Calculated properties

perovskite polymorph of NaTaO₃, (001) film at +1% biaxial strain, space group P21/m, pseudocubic axes a ≤ b; DFT (LDA) (remark: the same calculation in r2SCAN+rVV10 missed its lab check; r2SCAN+rVV10 missed a lab check of how strain shifts anatase's soft mode; the soft mode is very sensitive to the pseudopotentials); soft-mode frequency along the a axis: 83 cm⁻¹; frequency of the b-polarised soft phonon: 65 cm⁻¹; wavenumber of the soft transverse optical phonon polarised along c: 108 cm⁻¹; soft-mode dielectric strength normalised to the sum over all polar phonons (E ∥ a): 0.87; fraction of the b-axis ionic permittivity due to the soft mode: 0.91; fractional soft-mode contribution to ε_ion along c: 0.48
monoclinic hafnia in No. 14, hydrogen–nitrogen complex (Hᵢ–Nᵢ), charge -1, spin 1/2, about C1 symmetry, nucleus: Hf with 7 O at 2.05 to 2.33 Å and 1 N at 2.28 Å, 2.28 Å from the atom with the most spin; DD-PBE0 on HSE06 geometries (remark: this charge is never the stable one); integrated spin magnetization in the atom's Voronoi volume: 0.006 electrons
5-layer stack of WSe2 in AbA CaC AbA BcB CbC stacking, sites lettered from the bottom, anions in capitals; DFT (LDA) (remark: not checked against measurements); mean on-site electrostatic potential of layer 2 with respect to that of layer 1 (layers labeled from the bottom): 75.8 mV; mean on-site electrostatic potential of layer 3 with respect to that of layer 2 (layers labeled from the bottom): -63.5 mV; mean on-site electrostatic potential of layer 4 with respect to that of layer 3 (layers labeled from the bottom): -64.0 mV; mean on-site electrostatic potential of layer 5 with respect to that of layer 4 (layers labeled from the bottom): -14.4 mV
HF-mediated Si–O bond scission in the SiO₂ model cluster Si(OH)F₂-OSi(OH)₃ in water, 3 further explicit waters, etchant at 1 mol/L, associative path; ωB97M-V/SMD//B3LYP-D4 (remark: this method missed its lab check; the change with temperature is unreliable); Gibbs free energy of activation ΔG‡ at 80 °C for the greatest climb from the reactants or any previously reached minimum: 43.8 kJ mol⁻¹; log₁₀(k_TST/s⁻¹) per bond (80 °C, [etchant] = 1 M): 6.4
amorphous In-Ga-Zn oxide (In:Ga:Zn = 4:1:1), In atom (bonded to 6 O; 3.92 Å from the defect) at interstitial H (charge +1; as a hydroxyl; nearest metals Zn at 2.2 Å, Zn at 2.3 Å, In at 2.7 Å, In at 2.7 Å and In at 2.8 Å); DFT-r2SCAN (remark: such values missed their lab check, which had only other elements; a learned potential made the glass; includes a lasting rearrangement of the glass; the sign means little, as η is near 1); ¹¹⁵In quadrupolar coupling constant C_Q: 168 MHz; EFG asymmetry parameter η: 0.97
formation of MoH(CH₃O)Cl₄ from MoCl₄ and CH₃OH by gas-phase oxidative addition; ωB97M-V//ωB97X-D3(BJ) (remark: this method missed its lab check on transition metals' reaction enthalpies); enthalpy of reaction at 298 K: 126.7 kJ mol⁻¹; Gibbs free energy change for the reaction at 100 °C and 1 bar: 189.4 kJ mol⁻¹; Gibbs free energy change for the reaction at 200 °C and 1 bar: 206.1 kJ mol⁻¹; Gibbs free energy change for the reaction at 300 °C and 1 bar: 222.6 kJ mol⁻¹; Gibbs free energy change for the reaction at 400 °C and 1 bar: 238.9 kJ mol⁻¹
a-InGaZnO₄, O atom (bonded to 2 Ga and 2 Zn; 2.75 Å from the defect) at interstitial H (charge +1; as a hydroxyl; nearest metals Zn at 2.3 Å, Zn at 2.3 Å, Zn at 2.5 Å, In at 2.6 Å and Ga at 2.9 Å); HSE06 on r2SCAN geometries (remark: such values missed their lab check; a learned potential made the glass); ¹⁷O quadrupolar coupling constant C_Q: 2.77 MHz
gas-phase electron-impact ion-pair formation Si₂F₆ + e⁻ → SiF₃⁺ + SiF₃⁻ + e⁻, parent molecule: hexafluorodisilane; r2SCAN-D4//ωB97X-D3(BJ) (remark: not checked against measurements); thermochemical threshold at 0 K: 10.48 eV
ionizing electron–N(OH) collision yielding OH⁺ + N + 2e in the gas phase; B2GP-PLYP-D3(BJ)//ωB97X-D3(BJ) (remark: not checked against measurements); thermochemical threshold at 0 K: 15.91 eV
gaseous CH3OCH2CHCH3; ωB97M-V//ωB97X-D3(BJ) (remark: not checked against measurements); adiabatic EA (anion relaxes to weakly associated fragments): 1.12 eV
pristine Co(0001), ordered monolayer of the carboxylic acid C7H6O2 (R-COOH → RCOO* + ½ H2, R = phenyl); optB88-vdW on rev-vdW-DF2 geometries (remark: not checked against measurements; a small difference, which magnifies errors); ΔE_rxn per additional molecule for a coverage change from 3.17 to 3.81 nm⁻² (exothermic if negative): -2.1 eV; ΔE_rxn per additional molecule for a coverage change from 3.81 to 4.76 nm⁻² (exothermic if negative): -2.2 eV
C in Fd-3m, interstitial Mn, charge +1, no free-carrier scattering; PBEsol (partly with r2SCAN force constants) + T-matrix and Boltzmann transport (remark: the same calculation in r2SCAN missed its lab check on dopants that give free carriers; rough, as it's largely extrapolated to long waves; from a small supercell, whose images affect the defect strongly; rough, as a distortion around the defect is nearly unstable); κph (T = 300 K, n_def = 1 × 10²¹ cm⁻³): 84.4 W/(m·K)
gas-phase reaction Hf(OMe)3(SH) → Hf(OMe)3 + SH; ωB97M(2)//PBE0-D3(BJ) (remark: not checked against measurements); bond dissociation energy at 298 K (as an enthalpy): 399.0 kJ mol⁻¹
aqueous half-reaction [Cu(H2O)6]²⁺ + e⁻ ⇌ [Cu(H2O)4]⁺ + 2 H2O; ωB97M-V/SMD//B3LYP-D4 with no outer waters and a literature proton hydration energy (remark: this method missed its lab check; the method's mean absolute error on like measurements is 0.49 V); standard electrode potential relative to the standard hydrogen electrode (SHE): 0.74 V
decomposition of adsorbed Mo(HI)(NH)I₂ to adsorbed Mo(NH)I₂ and HI over the Mo/N-terminated (001) surface of β-Mo₂N; RPBE//rev-vdW-DF2 (remark: this method puts whole depositions too far uphill; a bond is so stretched that an adsorbate may be little more than its pieces; the program warned about an electronic state); reaction energy for separately adsorbed reactants and products: -0.27 eV
Si_Ru at the Σ5 (210)[001] STGB of CsCl-type RuAl, one solute atom per 1.19 nm²; DFT-r2SCAN (remark: not checked against measurements); segregation energy at the most stable site, relative to a substitutional site in bulk RuAl (negative = favorable segregation): -2.33 eV